Computed values

Q: What does r²SCAN give for hexagonal B6BeTa2 (P6/mmm)?
A: The magnetic moment per atom is 0.00 Bohr magnetons per atom.

Q: What does r²SCAN give for cubic IrPZr (F-43m)?
A: The ρ is 9.61 g/cc and the cohesive energy (E_coh) is 6.47 eV/atom.

Q: What does r2SCAN+U give for monoclinic AlFeLa2O6 (P2_1/c)?
A: The heat of formation is -3.26 eV/atom.

Task: estimate the GGA-PBE result for cubic LiPtSnY (F-43m).
Answer: computed smallest valence-to-conduction band separation at the same k-point 1.27 eV

Task: estimate the PBE linear response, Monte Carlo result for MnAgAu (Pnma) (transition: Curie).
Answer: Curie temperature from linear-response exchange parameters 527 K

Q: What does r2SCAN+U+rVV10 give for orthorhombic zinc manganite (Fddd)?
A: The magnetic moment per atom is 0.00 Bohr magnetons per atom.

Q: What does r2SCAN with spin-orbit coupling give for orthorhombic BiLaS3 (Pnma)?
A: The VBM spin splitting (r2SCAN) is 0.000 meV, the Rashba spin-orbit coupling strength at the top of the valence band in r2SCAN is 0.00 eV Å, the CBM spin splitting (r2SCAN) is 0.000 meV, the Rashba parameter at the conduction band minimum (r2SCAN) is 0.00 eV Å and the valley splitting Δ_v of the valence band edge at the r²SCAN level is 0.000 meV.

Q: What does GGA-PBE give for rhombohedral Al4AsLi8 (R-3m)?
A: The magnetic moment per atom is 0.00 Bohr magnetons per atom.

Task: estimate the derived from G0W0 with the Bethe-Salpeter equation (from r2SCAN) result for Ba2NH (R-3m).
Answer: computed absolute offset of the optical energy gap from 3.1 eV 1.49 eV

Task: estimate the r²SCAN result for LiV2Cl6 (Pnn2).
Answer: magnetic moment per atom 0.56 Bohr magnetons per atom

Q: What does r2SCAN+rVV10 give for cubic AsRhTh (F-43m)?
A: The ρ is 10.05 g/cc, the energy relative to the most stable decomposition products is 153 meV per atom and the cohesive energy (E_coh) is 6.24 eV/atom.

Task: estimate the r²SCAN result for monoclinic Cu3O6Ti2 (C2/m) (remark: the magnetic order is undecided).
Answer: magnetic moment per atom 0.00 Bohr magnetons per atom